{"compound": "In3AlSn4", "space_group": "No. 65", "method": "AM05", "remark": "doubtful: the k-mesh, or the interpolation on it, may be too coarse", "near-Fermi-level density of states (DOS, window half-width ≈ 0.2 eV) [states/eV per atom]": 0.497}
{"compound": "VSCl", "space_group": "No. 12", "method": "rev-vdW-DF2", "remark": "doubtful: the average over energy may be far from the value at the Fermi level itself, and can even change the other way", "near-Fermi-level density of states (DOS, window half-width ≈ 0.2 eV) [states/eV per atom]": 0.682}
{"compound": "Zn2Al3", "space_group": "No. 164", "method": "optB86b-vdW", "near-Fermi-level density of states (DOS, window half-width ≈ 0.2 eV) [states/eV per atom]": 0.381}
{"compound": "Hf6RuGa2", "space_group": "No. 189", "system": "under 8 GPa pressure", "method": "PBEsol", "near-Fermi-level density of states (DOS, window half-width ≈ 0.2 eV) [states/eV per atom]": 0.890}
{"compound": "Mg2Ga", "space_group": "P-62m", "method": "PBEsol", "near-Fermi-level density of states (DOS, window half-width ≈ 0.2 eV) [states/eV per atom]": 0.330, "E − E(P-62c) [meV per atom]": -4.02}
{"compound": "L12 TiRh3", "method": "PBEsol", "remark": "doubtful: the k-mesh, or the interpolation on it, may be too coarse", "near-Fermi-level density of states (DOS, window half-width ≈ 0.2 eV) [states/eV per atom]": 0.920}
{"compound": "Pd5PbP", "space_group": "No. 123", "method": "vdW-DF3-opt2", "near-Fermi-level density of states (DOS, window half-width ≈ 0.2 eV) [states/eV per atom]": 0.412}
{"compound": "Hf2Zr6ON", "space_group": "Fm-3m", "method": "AM05", "near-Fermi-level density of states (DOS, window half-width ≈ 0.2 eV) [states/eV per atom]": 0.789}
{"compound": "BaAu2Al2", "space_group": "P4/nmm", "system": "at 2 GPa", "method": "PBEsol", "near-Fermi-level density of states (DOS, window half-width ≈ 0.2 eV) [states/eV per atom]": 0.587}
{"compound": "Cu2ZnGeSTe3", "space_group": "No. 8", "method": "BLYP", "near-Fermi-level density of states (DOS, window half-width ≈ 0.2 eV) [states/eV per atom]": 0.071}
{"compound": "MgNbRh2", "space_group": "Fm-3m", "system": "on the lattice of MgNbFe2", "method": "HSE06", "near-Fermi-level density of states (DOS, window half-width ≈ 0.2 eV) [states/eV per atom]": 0.645, "avg. Fermi velocity vF [10⁵ m/s]": 3.512, "C11 [GPa]": 102.6, "C12 [GPa]": 170.7, "C44 [GPa]": 56.85}
{"compound": "Co5Ge", "space_group": "No. 65", "method": "LDA", "near-Fermi-level density of states (DOS, window half-width ≈ 0.2 eV) [states/eV per atom]": 1.357, "spin polarisation near the Fermi level [%]": -18.37, "maximum local spin moment [μ_B]": 1.172}
{"compound": "LaPtGe2Si", "space_group": "No. 107", "method": "r2SCAN", "near-Fermi-level density of states (DOS, window half-width ≈ 0.2 eV) [states/eV per atom]": 0.249}
{"compound": "AsCu3", "space_group": "No. 221", "method": "OFR2", "near-Fermi-level density of states (DOS, window half-width ≈ 0.2 eV) [states/eV per atom]": 0.291}
{"compound": "Ti3Al4", "space_group": "I4/mmm", "method": "PBEsol", "near-Fermi-level density of states (DOS, window half-width ≈ 0.2 eV) [states/eV per atom]": 0.789}
{"compound": "TaSn2S2Se4", "space_group": "C2/m", "method": "TASK", "near-Fermi-level density of states (DOS, window half-width ≈ 0.2 eV) [states/eV per atom]": 0.161}
{"compound": "Cd5SSe3Te", "space_group": "No. 160", "method": "r2SCAN", "near-Fermi-level density of states (DOS, window half-width ≈ 0.2 eV) [states/eV per atom]": 0.115}
{"compound": "InSb", "space_group": "No. 187", "method": "mBEEF", "near-Fermi-level density of states (DOS, window half-width ≈ 0.2 eV) [states/eV per atom]": 0.494, "avg. Fermi velocity vF [10⁵ m/s]": 11.92}
{"compound": "TiPtGe", "space_group": "P4/nmm", "method": "HSE06", "near-Fermi-level density of states (DOS, window half-width ≈ 0.2 eV) [states/eV per atom]": 0.203}
{"compound": "SrCaPd2In4Si2", "space_group": "C2", "method": "HSE06", "near-Fermi-level density of states (DOS, window half-width ≈ 0.2 eV) [states/eV per atom]": 0.217}
{"compound": "PtSi2", "space_group": "No. 58", "method": "PBEsol", "near-Fermi-level density of states (DOS, window half-width ≈ 0.2 eV) [states/eV per atom]": 0.328, "G_VRH [GPa]": 71.36, "E_Hill [GPa]": 187.3, "Hill-averaged Poisson ratio": 0.312, "longitudinal acoustic velocity (polycrystalline average) [km/s]": 5.441, "polycrystalline shear wave velocity [km/s]": 2.843}
{"compound": "AgAu4Sn", "space_group": "No. 216", "method": "rMS-RPBEl", "near-Fermi-level density of states (DOS, window half-width ≈ 0.2 eV) [states/eV per atom]": 0.561}
{"compound": "TiAu2Zn", "space_group": "No. 123", "system": "fixed TiAu2Al cell", "method": "r²SCAN-L", "near-Fermi-level density of states (DOS, window half-width ≈ 0.2 eV) [states/eV per atom]": 0.544, "avg. Fermi velocity vF [10⁵ m/s]": 5.507, "spin polarisation near the Fermi level [%]": 33.02, "maximum local spin moment [μ_B]": 0.787}
{"compound": "L1₁-ordered PtCu", "system": "under biaxial strain of +1.6% in the (10-10) plane", "method": "OFR2", "near-Fermi-level density of states (DOS, window half-width ≈ 0.2 eV) [states/eV per atom]": 0.428, "avg. Fermi velocity vF [10⁵ m/s]": 7.432, "E_strain [meV per atom]": 6.715, "average in-plane stress (σxx + σyy)/2 (tensile > 0) [GPa]": 5.350}